As dangling bond (backed by one As, one Ga and one In) with added O near the interface of Al2O3 on As-terminated In0.5Ga0.5As(001), 0.9 Å into the In0.5Ga0.5As from interface 1, the upper As-terminated (001) face of In0.5Ga0.5As against Al2O3 | DFT-HSE06 (remark: one site in one model; the site was built around H, so may be tight; a lower structure may be missing; the passivant also bonds to other atoms; not checked against measurements) | binding energy with respect to atomic O (positive = exothermic binding), q = +1 → +1 4.57 eV | binding energy with respect to atomic O (positive = exothermic binding), q = -1 → -1 5.46 eV | binding energy relative to an isolated O atom with the Fermi level at midgap of In0.5Ga0.5As (positive = bound) 5.46 eV
(2×2)-O_fcc/Ir(111) at θ_O = 0.25, surface Ir atom (bonded to H and 9 Ir; 1.2 Å below the adsorbate-free surface's top heavy atom) beside intact adsorbed SiH3(NEt2), coverage 0.98 per nm² | PBEsol ΔSCF on r2SCAN+rVV10 geometries (remark: its lab check passed, but had no case like this; at best metastable, as a reacted form is lower) | Ir 4f7/2 BE (vs. EF, one-point calibration to experiment) 60.33 eV | Ir 4f7/2 relative binding energy (substrate line set to zero) -0.47 eV
complex of WH3(O)F with AlH2F formed when WH2(O)F2 and AlH3 exchange ligands in the gas phase, singlet | ωB97X-D3(BJ) (ωB97X-V for some structures) | entropy change from the isolated reactants at 298 K and 1 bar -148.5 J/(mol K)
the reaction cyclo[CCHCHCHCH]* → CHCHCHCHC* on Si-terminated hexagonal MoSi2(10-11) | harmonic transition-state theory on rev-vdW-DF2 (remark: this method missed its lab check on barriers) | log10 of the rate constant of the forward reaction in s⁻¹ at 200 °C 0.9 | log10 of the rate constant of the forward reaction in s⁻¹ at 300 °C 3.0 | log10 of the rate constant of the forward reaction in s⁻¹ at 400 °C 4.4 | log10(k_−1/s⁻¹), reverse step, T = 300 °C 1.1